First-principles data

According to DFT-PBEsol, ordered Zr0.5Ti0.5N in R-3m has an electronic DOS in a window of about ±0.2 eV centered on the Fermi energy of 0.375 states/eV per atom.
According to DFT-PBEsol, NbWS2Te2 in P3m1 (+2.4% [1-100] uniaxial strain) has an electronic DOS in a window of about ±0.2 eV centered on the Fermi energy of 0.639 states/eV per atom.
According to RPBE, ordered PtGe0.5Si0.5 in Pmc2_1 (applied [001]–[100] shear of +3.38%) has an electronic DOS in a window of about ±0.2 eV centered on the Fermi energy of 0.234 states/eV per atom.
According to DFT-PBE, ZrMoN2 in P-6m2 ((0001) biaxial strain, ε∥ = +3%, ε⊥ = 0) has an electronic DOS in a window of about ±0.2 eV centered on the Fermi energy of 0.259 states/eV per atom, an average electron speed at the Fermi level of 2.168 10⁵ m/s, an E(ε) − E(0) of 37.65 meV atom⁻¹ and a mean in-plane stress (negative in compression) of 16.69 GPa.